r2SCAN + SOC + Boltzmann transport with a constant mean free path gives TaCoSi in Pnma (at the r2SCAN equilibrium geometry, lattice constants ordered b < a < c) (remark: the same calculation in r2SCAN missed its lab check; the mean Hall coefficient's sign depends on the scattering that is assumed) an ordinary weak-field Hall coefficient at 295 K (negative if electron-like) (field along a) of -14.1 ×10⁻¹⁰ m³/C, an ordinary weak-field Hall coefficient at 295 K (negative if electron-like) (field along b) of 13.5 ×10⁻¹⁰ m³/C, an ordinary weak-field Hall coefficient at 295 K (negative if electron-like) (field along c) of 12.7 ×10⁻¹⁰ m³/C and an ordinary weak-field Hall coefficient at 295 K (negative if electron-like) (averaged over directions) of 4.04 ×10⁻¹⁰ m³/C.
transition-state theory on r2SCAN+rVV10 predicts that the reaction Mo(cht)(CO)3 → C10H7MoO3* + H* (by C-H scission; Mo(cht)(CO)3 = tricarbonyl(cycloheptatriene)molybdenum) at a full inhibitor layer of aniline (bound by aniline → C6H6N* + ½ H2; 2.0 per nm²) on bare W(110) surface (lateral cell area 1.48 nm², under 10 Pa of gas) (remark: not checked against measurements; with estimated vibrations) has a Arrhenius activation energy of the reaction from the adsorbed state (250 °C) of 0.16 eV, a log10 of the prefactor of the reaction from the adsorbed state in s⁻¹ (250 °C) of 13.1, a log10 of the rate constant of the reaction from the adsorbed state in s⁻¹ (250 °C) of 11.5, a log10 of the reverse rate constant in s⁻¹ (250 °C) of 6.9 and a log10 of the reaction probability per collision (250 °C) of 0.0.
r2SCAN meta-GGA gives H at the Σ3 (112)[1-10] symmetric tilt grain boundary (coherent twin) in bcc Mo (interstitial, 1.37 solute atoms per nm²) a shortest H-Mo distance of 1.96 Å, a Bader charge of the H solute of -0.49 e and an expansion normal to the boundary, relative to the clean one of 0.02 Å.
B2GP-PLYP-D3(BJ)//ωB97X-D3(BJ) gives the gas-phase dissociative electron attachment e⁻ + GaCl2I → GaCl2 + I⁻ (remark: not checked against measurements) a thermochemical threshold energy at 0 K of 0.03 eV.
r2SCAN molecular dynamics predicts that the recoil ejection of Br from the surface of initially bare Cu(111), then modified (added Br: 1.5 per nm²) (kick along the outward normal to the Br atom, which has 3 Br-Cu bonds to the surface and is outermost, 0.66 nm² cell at 0 K, one trajectory after a recoil of 3.488 eV) has a magnetic moment within the Br's atomic spheres (at 21.04 fs) of 0.00 μB, a magnetic moment within the Br's atomic spheres (at 39.23 fs) of 0.00 μB, a magnetic moment within the Br's atomic spheres (at 65.46 fs) of 0.00 μB, a magnetic moment within the Br's atomic spheres (at 92.57 fs) of 0.00 μB and a magnetic moment within the Br's atomic spheres (at 134.42 fs) of 0.35 μB.
HSE06 hybrid DFT gives Pca2₁ HfO<sub>2</sub> with 12.5% Al on cation sites and 6.25% F on anion sites (fully relaxed, single Hf<sub>28</sub>Al<sub>4</sub>O<sub>60</sub>F<sub>4</sub> SQS) (remark: not checked against measurements; a more distorted form of the stress-free polar phase is lower) a mean optical permittivity of 4.15.
r2SCAN + Boltzmann transport with electron-phonon scattering gives L12 NbZn<sub>3</sub> in Pm-3m (remark: this method missed its lab check on Hall coefficients for a constant mean free path; may not be converged) an ordinary weak-field Hall coefficient at 295 K (negative if electron-like) of 0.165 ×10⁻¹⁰ m³/C and a phonon-limited Hall mobility at 295 K of 1.4 cm²/(V s).
detailed balance with unit sticking on rev-vdW-DF2 predicts that CH3CH2CH2CH3 adsorbed on Ni/Si-terminated NiSi(111) (remark: this method missed its lab check on binding energies) has a log10 of the desorption rate constant in s⁻¹ (200 °C) of 11.4, a log10 of the desorption rate constant in s⁻¹ (300 °C) of 12.0 and a log10 of the desorption rate constant in s⁻¹ (400 °C) of 12.4.
ωB97M-V/C-PCM//B3LYP-D4 gives the aqueous cleavage of the Ge-F bond of Ge(OH)3-F by H2O2 (keeping its O-O bond) (3 extra explicit H2O, [etchant] = 1 M, associative pathway) (remark: this method missed its lab check; the change with temperature is unreliable) a log10 of the Eyring rate per bond in s⁻¹ (80 °C, 1 mol/L of etchant) of 4.1.
scalar-relativistic ωB97M-V predicts that the S + Ga system (two neutral atoms in free space) (most stable electronic state found, E = 0 for the dissociated atoms) (remark: not checked against measurements) has an interaction energy (1.8 Å apart) of -2.630 eV and an interaction energy (2 Å apart) of -3.550 eV.
r2SCAN meta-GGA gives a Zn atom (bonded to 4 O; 2.93 Å from the defect) at an O vacancy holding two H (charge 0; as two H on metals; the missing O was bonded to 1 In and 3 Zn; nearest metals Zn at 2.0 Å, Zn at 2.1 Å, In at 2.4 Å, Zn at 2.6 Å and Zn at 2.6 Å) in amorphous In-Zn oxide (In:Zn = 1:5) (remark: not checked against measurements; a learned potential made the glass; with the core hole its sign may differ) an initial-state Zn 1s binding-energy shift (relative to its element's mean in the defect-free film) of 0.28 eV and an initial-state Zn 1s binding-energy shift (relative to the same atom without the defect) of -0.01 eV.
ωB97M-V/SMD//B3LYP-D4 gives the aqueous cleavage of the Si-N bond of Si(NH2)3-NHSi(NH2)3 (a cluster model of silicon nitride) by HF (3 further explicit waters, etchant at 1 mol/L, associative path) (remark: this method missed its lab check) an electronic energy of the reactant complex relative to the separated reactants of -83.2 kJ/mol, an electronic energy of the first transition state relative to the separated reactants (Si-F forms) of -62.7 kJ/mol, an electronic energy of the first intermediate relative to the separated reactants (adduct) of -127.5 kJ/mol, an electronic energy of the second transition state relative to the separated reactants (H transfer) of -84.6 kJ/mol, an electronic energy of the second intermediate relative to the separated reactants (adduct) of -80.6 kJ/mol and an electronic energy of the third transition state relative to the separated reactants (H transfer) of -59.8 kJ/mol.
PBEsol on HSE06 geometries gives a Si dangling bond (backed by three Si, a centre of the Pb family) (charge 0; spin moment 1 μB; 0.9 Å into the Si from the interface; nearest its centre are Si at 0.0 Å, Si at 2.3 Å and Si at 2.3 Å) in a stack of SiO2 on Si(001) under 1.5% biaxial tension (remark: atoms' shifts narrowly missed their lab check; one small model of the interface) an initial-state Si 2p binding-energy shift caused by the defect (mean over 3 atoms 3.8 Å from the defect's centre) of 0.02 eV, an initial-state O 1s binding-energy shift caused by the defect (one atom 3.8 Å from the defect's centre) of 0.01 eV, an initial-state Si 2p binding-energy shift caused by the defect (mean over 2 atoms 3.9 Å from the defect's centre) of 0.00 eV, an initial-state Si 2p binding-energy shift caused by the defect (one atom 4.1 Å from the defect's centre) of 0.00 eV, an initial-state O 1s binding-energy shift caused by the defect (mean over 2 atoms 4.2 Å from the defect's centre) of -0.01 eV and an initial-state Si 2p binding-energy shift caused by the defect (one atom 4.3 Å from the defect's centre) of 0.00 eV.
r2SCAN meta-GGA gives Si in Fd-3m (in tension along [100], other stresses relaxed) (remark: not checked against measurements) an engineering tensile strain at the peak stress of 27.5 %.
RPBE//rev-vdW-DF2 gives the reaction C2* → 2 C* on Al-terminated γ-TiAl(110) (remark: the saddle has no imaginary mode on a rigid slab; the surface itself rearranges; the barrier may be too low, as DFT didn't follow the whole path) an activation barrier from the adsorbed reactant of 0.95 eV.
PBE0-D3(BJ)/SMD//B3LYP-D4 gives the Si(NH<sub>2</sub>)<sub>2</sub>F-NHSiH<sub>3</sub> + HCl reaction in water (Si–N bond breaking, silicon nitride cluster model) (extra explicit H2O: 3, etchant: 1 mol/L, preassociated, mechanism: associative) (remark: this method missed its lab check) a Gibbs energy of the reactant complex relative to the separated reactants (25 °C) of -21.9 kJ/mol, a Gibbs energy of the first transition state relative to the separated reactants (Si-O forms, 25 °C) of 7.3 kJ/mol, a Gibbs energy of the first intermediate relative to the separated reactants (adduct, 25 °C) of -29.0 kJ/mol, a Gibbs energy of the second transition state relative to the separated reactants (H transfer, 25 °C) of -2.0 kJ/mol, a Gibbs energy of the second intermediate relative to the separated reactants (adduct, 25 °C) of -28.5 kJ/mol and a Gibbs energy of the third transition state relative to the separated reactants (H transfer, 25 °C) of -27.2 kJ/mol.
r2SCAN + SOC predicts that 1T'-TaTe<sub>2</sub> in C2/m (r²SCAN geometry, b < c < a setting) (remark: without dispersion, so weakly bound layers or chains may lie too far apart) has a mean Fermi velocity of 3.66 ×10⁵ m/s.
HSE06 on r2SCAN geometries gives an O atom (bonded to 2 In, 1 Ga and 1 Zn at 1.88 to 2.39 Å) in amorphous InGaZnO_x (In/Ga/Zn molar ratio 2/1/1) (quenched structure 6, no defects) (remark: such values missed their lab check; a learned potential made the glass) a quadrupole coupling C_Q of ¹⁷O of -3.05 MHz.
ωB97M-V/SMD//B3LYP-D4 with no outer waters gives [SiF(OH)<sub>4</sub>]⁻(aq) (singlet, trigonal-bipyramidal structure) a HOMO energy of -10.405 eV, a LUMO energy (may be a diffuse state) of 0.791 eV, a continuum solvation energy of -289.1 kJ/mol and a dipole moment (about the center of mass) of 1.87 D.
r2SCAN+rVV10 gives the reaction O-H* + MoO2Cl2 → O-MoOCl2(OH)* on SiC (4H polytype, (0001) surface, one OH bound to each top Si) (0.98 nm² supercell) (remark: an unconfirmed saddle; on the hexagonally stacked one of this polytype's two terraces) a Bader charge of the reacting H atom at the transition state of 0.66 e and a Bader charge of the reacting Mo atom at the transition state of 2.54 e.
PBE0-D3(BJ) gives gaseous TaO(OEt)3 a dipole moment of 0.89 D, a HOMO energy of -8.01 eV, a computed HOMO-LUMO gap of 7.76 eV, a zero-point energy of 562.1 kJ/mol, a standard entropy at 298 K of 551 J/(mol K) and a harmonic wavenumber of the strongest infrared band of 1157 cm-1.
rev-vdW-DF2 gives the band of the symmetric N-C stretch of CH3 bonded to N (mixed with the rock of CH3 bonded to N; one mode per cell) at the reacting site after the step O-H* + O-Hf(C5H5)(NMe2)2* → (O)2Hf(C5H5)(NMe2)* + HNMe2 (earlier: HfCp(NMe2)3 binds at O-H and loses NMe2 as HNMe2) on a-SiO<sub>2</sub> (4.1 OH/nm²) (cell area 1.5 nm²) (remark: not checked against measurements; one small patch, and a learned potential made the glass; the product may have lower forms) an infrared intensity (per cell, field normal to the surface) of 31 km/mol.
r2SCAN-D4//rev-vdW-DF2 gives gaseous In2(C2H7N2)2(Me)4 in the saturated vapor over solid In2(C2H7N2)2(Me)4 (C2H7N2 has SMILES CN(C)[NH-]) (molecular crystal (hypothetical), prototype: Ga analogue, space group: P-1, f.u. per primitive cell: 1) (remark: the same calculation in rev-vdW-DF2 missed its lab check on differences between like compounds; melting and decomposition are ignored; this method overstates metal-organics' vapor pressures, on average over tenfold; the real compound may be bridged, and far less volatile) a mole fraction (at the temperature where the vapor pressure is 1 Torr) of 1.
r2SCAN meta-GGA predicts that an O atom (bonded to 3 In and 1 Zn; 3.29 Å from the defect) at interstitial H (charge +1; as a hydroxyl; nearest metals Zn at 2.5 Å, In at 2.5 Å, Zn at 2.7 Å, In at 2.8 Å and Ga at 3.5 Å) in amorphous InGaZnO_x (In/Ga/Zn molar ratio 3/1/2) (remark: such values missed their lab check; a learned potential made the glass; includes a lasting rearrangement of the glass) has a quadrupole coupling C_Q of ¹⁷O of 2.87 MHz and a field-gradient asymmetry η of 0.37.